According to HSE06, the point defect Mg_{Ca} in calcium scandium sulfide CaScS2 (R-3m, rhombohedral) (substitution level 1/7) (remark: doubtful: it includes the strain energy of another functional's geometry) has an energy of substitution of 1.82 eV.
At the HSE06 level, the point defect Y_{Sn} in atokite (SnPd3) (substitution level 1/8) (remark: doubtful: it includes the strain energy of another functional's geometry) shows an energy of substitution of -1.57 eV.
According to HSE06, the point defect Sn_{Bi} in Ba-Cu-Bi compound BaCuBi (P63/mmc, hexagonal) (substitution level 1/8) has an energy of substitution of 0.87 eV.
At the vdW-DF3-opt2 level, S substituting for N in Y4CNSe2 (P2/m) (1 in 4) (remark: doubtful: it includes the strain energy of another functional's geometry) shows an energy of substitution of -0.69 eV.
According to PBEsol, the point defect W_{Ta} in GaTa2C MAX phase (P63/mmc, hexagonal) (substitution level 1/16) has an energy of substitution of 1.13 eV.
According to HSE06, the point defect P_{O} (site 5 of 6) in bismuth tetratitanate (P-1, triclinic) (substitution level 1/22) has an energy of substitution of 6.92 eV.
According to r2SCAN+SOC, the point defect Zr_{Ca} in Ca-Pt-Zn-Ga compound Ca2PtZn3Ga4 (P-4m2, tetragonal) (substitution level 1/8) (remark: doubtful: it includes the strain energy of another functional's geometry) has an energy of substitution of 0.76 eV.
At the PET-OMAD-S (machine-learned potential) level, Si substituting for In in Ba4In2O (I41/amd) (1 in 8) shows an energy of substitution of 0.35 eV.
According to r2SCAN+rVV10, the point defect Se_{Te} in yttrium bismuth telluride Y2BiTe (R-3m, rhombohedral) (substitution level 1/7) has an energy of substitution of -0.70 eV.
At the LDA level, Nb substituting for V (site 2 of 3) in Ba5V5O14 (P-3m1) (1 in 5) (remark: doubtful: it includes the strain energy of another functional's geometry) shows an energy of substitution of 0.52 eV.
According to SevenNet-l3i5 (machine-learned potential), C substituting for N (4-fold site) in LaZrTaN3 (P21/m) (1 in 12) has an energy of substitution of 1.78 eV.
At the r²SCAN level, the point defect Sb_{Se} (next to 3 Cu and 1 Si) in Cu2SiSe3 (Imm2, orthorhombic) (substitution level 1/15) shows an energy of substitution of 1.73 eV.
According to rMS-RPBEl, the point defect Zr_{Sc} in La-Sc-Al compound LaScAl4 (F-43m, cubic) (substitution level 1/4) has an energy of substitution of 0.01 eV.
According to r2SCAN+SOC, the point defect Pb_{Al} (next to 8 Al and 6 Mo) in Mo-Al compound Mo4Al3 (I4/mmm, tetragonal) (substitution level 1/15) (remark: doubtful: it includes the strain energy of another functional's geometry) has an energy of substitution of 2.09 eV.
At the r2SCAN+rVV10 level, Al substituting for Zn in Sc2Rh4ZnSn (R-3m) (1 in 4) shows an energy of substitution of -0.95 eV.
According to HSE06, the point defect Fe_{Mg} in magnesium nitride (Ia-3, cubic) (substitution level 1/24) has an energy of substitution of 1.31 eV.
According to LDA, the point defect Si_{As} (next to 4 Al) in Al2BP2As (P3m1, trigonal) (substitution level 1/8) (remark: doubtful: it includes the strain energy of another functional's geometry) has an energy of substitution of 1.60 eV.
According to r²SCAN, the point defect Nb_{Ga} in hexagonal GaYO3 (P63cm, hexagonal) (substitution level 1/6) has an energy of substitution of -0.06 eV.
At the PET-OMat-S (machine-learned potential) level, Bi substituting for Te (site 4 of 4) in Ga8Te4SeS3 (Pm) (1 in 8) (remark: doubtful: it includes the strain energy of another functional's geometry) shows an energy of substitution of 1.34 eV.
According to MACE-MPA-0 (machine-learned potential), Au substituting for Pt in MgLaPt (P4/nmm) (1 in 8) has an energy of substitution of 0.83 eV.
At the SevenNet-0 (machine-learned potential) level, the point defect As_{Mo} in D019 Co3Mo (substitution level 1/6) shows an energy of substitution of 0.60 eV.
According to PET-MAD-S 1.6 (machine-learned potential), Zn substituting for Ga in LaPt4CuGa2 (R-3m) (1 in 8) has an energy of substitution of 0.45 eV.
According to PBEsol, Ga substituting for Hg (site 1 of 3) in CdHg6SeTe6 (Imm2) (1 in 12) (remark: doubtful) has an energy of substitution of 0.12 eV.
According to r²SCAN, the point defect Si_{C} (next to 3 Ni and 6 Ti) in titanium nickel carbide TiNiC (P-62m, hexagonal) (substitution level 1/9) has an energy of substitution of 0.44 eV.
At the PBEsol level, the point defect Sb_{Mg} in CaTi2O4-type magnesium aluminate (substitution level 1/10) shows an energy of substitution of 8.48 eV.
According to HSE06, the point defect Br_{Te} in cobalt(II) telluride (P4/nmm, tetragonal) (substitution level 1/16) (remark: doubtful: it includes the strain energy of another functional's geometry) has an energy of substitution of 0.46 eV.
At the N12 level, the point defect Te_{Se} (next to 1 Ca and 5 La) in calcium lanthanum selenide CaLa4Se5 (I4/m, tetragonal) (substitution level 1/15) (remark: doubtful: it includes the strain energy of another functional's geometry) shows an energy of substitution of 0.96 eV.
At the r²SCAN level, the point defect Sn_{B} in CuBS2 (I-42d, tetragonal) (substitution level 1/8) shows an energy of substitution of 2.47 eV.
At the PET-OMat-S (machine-learned potential) level, the point defect C_{P} (site 2 of 2) in Ga2InPAs2 (P3m1, trigonal) (substitution level 1/8) shows an energy of substitution of 2.97 eV.
According to PET-MAD-S 1.6 (machine-learned potential), the point defect Si_{P} (site 2 of 2) in Sn2Cd2P3Sb (C2, monoclinic) (substitution level 1/12) has an energy of substitution of 1.24 eV.
According to r2SCAN+rVV10, the point defect Te_{S} (site 2 of 4) in Cd3Mg2S4Se (Imm2, orthorhombic) (substitution level 1/20) has an energy of substitution of 0.89 eV.
At the BEEF-vdW level, vanadium replacing Ti in Ti-Nb-Cu compound TiNb2Cu (P4mm, tetragonal) (substitution level 1/8) (remark: doubtful: it includes the strain energy of another functional's geometry) shows an energy of substitution of 0.41 eV.